| Compound | Space group | System | Theory | Remark | Result |
|---|---|---|---|---|---|
| YAlTa₂O₈ | P2, #3 | - | WC | doubtful: it includes the strain energy of another functional's geometry | formation enthalpy -3.09 eV atom⁻¹ |
| C10H16N2O3Se4 | C2/c | - | HSE06+D3(BJ) | - | formation enthalpy -0.12 eV atom⁻¹ |
| Ti3Si5Ge | C2 | -0.75% uniaxial strain along [100] | DFT-PBEsol | - | density of electronic states g(E) within roughly 0.2 eV on either side of the Fermi level 0.418 states/eV per atom; energy relative to the unstrained structure 0.763 meV per atom; uniaxial stress (+ tensile, − compressive) -2.385 GPa |
| K₂HfHF₅ | Amm2, #38 | - | hybrid DFT (HSE06) | - | mean atomic volume 13.5 Å^3/atom |
| CdFeC₂O₆ | R3̄, #148 | - | SevenNet-0 (machine-learned potential) | - | C44 23.51 GPa; polycrystalline Poisson's ratio ν (Hill average) 0.357; longitudinal wave velocity of the polycrystalline aggregate 5.340 km/s; speed of sound (shear waves, polycrystal) 2.520 km/s; Debye temperature from elastic constants 380.0 K |
| AgCd2AlSe4 | Cm | +1.5% uniaxial strain along [100] | N12 | - | calculated direct band gap 0.266 eV |
| Cd5ZnS3Se3 | P3m1 | - | r2SCAN+D3(BJ) | - | directionally averaged hole effective mass (harmonic mean) 0.334 m0 |
| PbMn₂F₆ | P3̄1m, #162 | - | hybrid DFT (HSE06) | - | largest local magnetic moment (spin contribution) 4.640 μ_B |
| VPt₂S₆ | P3̄m1, #164 | at 2 gigapascals | OFR2 | - | magnetic moment 0.13 μ_B/atom |
| LaF2I | R-3m | +3% biaxial strain in the (0001) plane, other dimensions held | r2SCAN+D3(BJ) | - | mean NN distance 2.648 Å; shortest La–neighbor distance in the first coordination shell 2.371 Å; d_max from La to its first coordination shell 2.733 Å |
| KLaSe₂ | R3̄m, #166 | - | GW (G0W0 from r2SCAN) | - | calculated band gap E_g 3.52 eV |
| Pt₃Mn₄ | R3, #146 | at 10 gigapascals | HSE12s | not the ground state | calculated band gap E_g 0.00 eV |